Calculated properties

PBEsol predicts that Sn2PbSi (I-42d) has an elastic constant C33 of 66.06 GPa, an elastic constant C44 of 28.82 GPa, a highest zone-centre vibration of the computed cell of 318.6 cm⁻¹, a Poisson's ratio (Hill average) of 0.284, a longitudinal speed of sound in a polycrystal of 3.498 km/s and a transverse speed of sound in a polycrystal of 1.921 km/s.
PBEsol gives rhombohedral KMg2BO3Br2 (No. 155) an elastic constant C33 of 27.79 GPa, an elastic constant C44 of 5.49 GPa, a highest zone-centre vibration of the computed cell of 1256 cm⁻¹, a Poisson's ratio (Hill average) of 0.320, a longitudinal speed of sound in a polycrystal of 4.369 km/s and a transverse speed of sound in a polycrystal of 2.248 km/s.